First-principles data

formula, case, method, remark, "energy of reactive adsorption from the gas phase, negative for exothermic adsorption [eV]"
OH adsorption complex on an isolated two-dimensional MoSe2 single layer, "coverage 0.66 per nm², reacted: split into O (on Mo) and SeH (with Se from the surface, unbound), 1 O-H bond opened", r2SCAN+rVV10, not checked against measurements; other products may be lower, -0.80
SiH2I2 on anatase TiO2(101) after fluorination to 5.2 terminal and 5.2 bridging F per nm², "coverage 0.86 per nm², reacted: split into SiH2FI (with F from the surface, unbound) and I (on Ti), 1 I-Si bond opened", ωB97M-V//r2SCAN+rVV10, not checked against measurements; other products may be lower, -0.60
adsorbed O2 on bare Nb(110), "coverage 0.81 per nm², reacted: split into 2 × O (on Nb), 1 O-O bond opened", vdW-DF2, the same calculation in r2SCAN+rVV10 missed its lab check, -9.80
F2 adsorbed on bare Al(111), "coverage 0.91 per nm², reacted: split into 2 × F (on Al), 1 F-F bond opened", vdW-DF2, the same calculation in r2SCAN+rVV10 missed its lab check, -8.80
"CO on O-precovered Pt(111) (quarter monolayer, fcc hollows, 2×2 periodicity)", "coverage 0.94 per nm², reacted: CO2 (with O from the surface, unbound)", RPBE, not checked against measurements; the product may have another structure in this method; other products may be lower, -2.25
GaMe3 adsorbed on bare β-Si3N4(10-10), "coverage 0.76 per nm², reacted: split into GaCH3 (on N) and 2 × CH3 (on Si), 2 Ga-C bonds opened", rev-vdW-DF2//r2SCAN+rVV10, not checked against measurements; other products may be lower, -6.90
WCl5 adsorbed on α-cristobalite SiO2(101) with 4.9 Si-CH3 per nm², "coverage 0.61 per nm², reacted: split into WCH3Cl4 (with CH3 from the surface, unbound) and Cl (on Si), 1 W-Cl bond opened", rev-vdW-DF2//r2SCAN+rVV10, not checked against measurements; other products may be lower, -0.29
iPrOH adsorbed on bare GaN(10-10), "coverage 1.01 per nm², reacted: split into C3H7O (on Ga) and H (on N), 1 O-H bond opened", r2SCAN+rVV10, not checked against measurements; other products may be lower, -2.58
"atomic N adsorbed on AlN(0001), with OH on three in four of the top Al atoms and H2O on the rest", "coverage 1.00 per nm², reacted: NH (with H from the surface, on O)", ωB97M-V//r2SCAN+rVV10, "not checked against measurements; the slab has an unscreened polarization field; the surface is metastable, as it has a lower form; other products may be lower", -1.71
NF3 adsorbed on bare Ni(111), "coverage 1.20 per nm², reacted: split into NF (on Ni) and 2 × F (on Ni), 2 F-N bonds opened", vdW-DF2, the same calculation in r2SCAN+rVV10 missed its lab check; other products may be lower, -5.41
TEGa adsorbed on the pristine Ta(110) surface, "coverage 0.81 per nm², reacted: split into GaC2H5 (on Ta), C2H5 (on Ta), C2H4 (on Ta) and H (on Ta), 2 Ga-C and 1 C-H bonds opened", rev-vdW-DF2, the same calculation in r2SCAN+rVV10 missed its lab check; other products may be lower, -4.48
"InMe3 adsorbed on Si(111), with one OH on each top Si atom", "coverage 0.87 per nm², reacted: split into InC2H7O (with OH from the surface, unbound) and CH3 (on Si), 1 In-C bond opened", rev-vdW-DF2//r2SCAN+rVV10, not checked against measurements; an idealized termination; other products may be lower, -1.07
"acetic acid adsorbed on fluorinated wurtzite ZnO(0001), with 5.6 bridging F per nm²", "coverage 0.92 per nm², reacted: split into C2H3O2 (on Zn) and H (on F), 1 O-H bond opened", r2SCAN+rVV10, not checked against measurements; the slab has an unscreened polarization field; other products may be lower, -1.81
"HfCp(NMe2)3 adsorbed on hydroxylated monoclinic HfO2(001), with 7.6 bridging OH per nm²", "coverage 0.95 per nm², reacted: HfC11H24N3 (with H from the surface, on Hf and O)", ωB97M-V//r2SCAN+rVV10, not checked against measurements; other products may be lower, -1.99
SiMe3(NMe2) adsorbed on bare rutile GeO2(110), "coverage 0.93 per nm², reacted: split into SiC3H9 (on O) and C2H6N (on Ge), 1 Si-N bond opened", HSE06-D3//r2SCAN+rVV10, not checked against measurements; depends on the slab's thickness; other products may be lower, -2.27
"C2H4 on the unpassivated, Ti-terminated (111) surface of TiN", "coverage 1.08 per nm², reacted: split into C2H2 (on Ti) and 2 × H (on Ti), 2 C-H bonds opened", r2SCAN+rVV10, this method missed its lab check; the slab's magnetism is unchecked; the slab's magnetism is probably much exaggerated; other products may be lower, -5.09
BuSH adsorbed on bare monoclinic ZrO2(-111), "coverage 0.75 per nm², reacted: split into C4H9S (on Zr) and H (on O), 1 S-H bond opened", r2SCAN+rVV10, not checked against measurements; other products may be lower, -1.76
EtOH adsorbed on bare amorphous Al2O3, "coverage 0.90 per nm², reacted: split into C2H5O (on Al) and H (on O), 1 O-H bond opened", HSE06-D3//r2SCAN+rVV10, "not checked against measurements; one small patch, and a learned potential made the glass; other products may be lower", -2.23
"Sn(NMe2)4 adsorbed on fluorinated rutile SnO2(110), with 4.7 terminal F and 4.7 bridging F per nm²", "coverage 0.78 per nm², reacted: its Sn on 2 F, rearranged, and in the adsorbate 1 Sn-N bond opened and 1 N-N bond formed", r2SCAN+rVV10, "not checked against measurements; electrons probably enter the slab's conduction band, so it's sensitive to the cell and method; depends on the slab's thickness; other products may be lower", -2.17
CF2 adsorbed on 4H-SiC(000-1) with monolayer H termination of the top C atoms, "coverage 1.02 per nm², reacted: CHF2 (with H from the surface, on C)", RPBE-D3//r2SCAN+rVV10, not checked against measurements; other products may be lower, -2.46
ClF3 adsorbed on bare Cu2O(111), "coverage 0.81 per nm², reacted: split into Cl (on Cu) and 3 × F (on Cu), 3 Cl-F bonds opened", RPBE-D3//r2SCAN+rVV10, "not checked against measurements; its spin isn't that in which it was relaxed; the gap nearly closes, so it's sensitive to the cell and method; distant slab atoms move, so it may depend on the cell's size; the surface is metastable, as it has a lower form", -6.75
adsorbed PH3 on bare Ru(10-10), "coverage 1.09 per nm², reacted: split into PH (on Ru) and 2 × H (on Ru), 2 P-H bonds opened", RPBE, the same calculation in r2SCAN+rVV10 missed its lab check; other products may be lower, -2.92
ZnEt2 adsorbed on bare monoclinic WO3(001), "coverage 0.92 per nm², reacted: split into ZnC2H5 (on O) and C2H5 (on O), 1 Zn-C bond opened", rev-vdW-DF2//r2SCAN+rVV10, "not checked against measurements; electrons probably enter the slab's conduction band, so it's sensitive to the cell and method; other products may be lower", -1.75
B2H6 on clean hexagonal La2O3(0001), "coverage 0.83 per nm², reacted: 1 of its B on 1 O, 3 of its H on 1 La, 1 of its B on 1 La, rearranged, and in the adsorbate 1 B-H bond opened", r2SCAN+rVV10, not checked against measurements; other products may be lower, -1.78
"SF6-adsorbed hydroxylated bixbyite Y2O3 (111) surface, 3.1 bridging OH groups/nm²", "coverage 0.52 per nm², reacted: split into SF3 (unbound) and 3 × F (on Y), 3 S-F bonds opened", RPBE-D3//r2SCAN+rVV10, not checked against measurements; other products may be lower, -1.20
"Ta(NMe2)5 adsorbed on Ge(100)-(2×1), with one OH and one H on each dimer, and every OH on the same side of the row", "coverage 0.78 per nm², reacted: split into TaC8H25N4O (with OH from the surface, unbound) and C2H6N (on Ge), 1 Ta-N bond opened", ωB97M-V//r2SCAN+rVV10, not checked against measurements; other products may be lower, -1.30
SiH2(NHtBu)2 adsorbed on bare Ti(0001), "coverage 0.64 per nm², reacted: split into SiC8H21N2 (on Ti) and H (on Ti), 1 Si-H bond opened", vdW-DF2, the same calculation in r2SCAN+rVV10 missed its lab check; other products may be lower, -2.75
Cl2 adsorbed on the clean GaAs(110) surface, "coverage 0.74 per nm², reacted: split into Cl (on As) and Cl (on Ga), 1 Cl-Cl bond opened", r2SCAN+rVV10, this method missed its lab check; other products may be lower, -3.39
"F2 adsorbed on hydroxylated bixbyite In2O3(111), with 3.4 bridging OH per nm²", "coverage 0.56 per nm², reacted: split into 2 × F (on In), 1 F-F bond opened", ωB97M-V//r2SCAN+rVV10, not checked against measurements; other products may be lower, -3.70